DFT results

| Compound | Symmetry | Theory | Principal EFG component V_zz at the Ti site [×10²¹ V/m²] | η_Q(Ti) | Magnitude of the Ti quadrupole coupling constant [MHz] | Highest Ti NQR frequency [MHz] | Principal EFG component V_zz at the V site [×10²¹ V/m²] | η_Q(V) |
|---|---|---|---|---|---|---|---|---|
| MnCrVTi | P4mm, no. 99 | DFT-r2SCAN | -0.95 | 0.00 | 5.65 | 1.21 | -0.11 | 0.00 |